C6Si4TaTi (P3m1, #156), substitutional Ge on the Si site (site 1 of 4), 1/16 substitution
functional: MACE-MPA-0 (machine-learned potential)
substitution energy: 1.0 eV